Calculated properties

Sc3GaAlN5 (space group I4mm, No. 107) by mBJ -> hole mass (harmonic mean over directions) 0.406 m_e
PbSnO2 (space group R3m), -3% biaxial strain in the (0001) plane by r²SCAN -> calculated band gap 1.4 eV
FeHg3Al9Si5 (space group P-62m, No. 189) by PBE -> largest spin moment on one atom 0.000 μB
Ba2InNbO6 (space group P4/mmm, No. 123), ε_biax = +3% in the (001) plane, all other strains zero by SevenNet-l3i5 (machine-learned potential) (remark: without LO-TO splitting) -> highest zone-center phonon 716 cm-1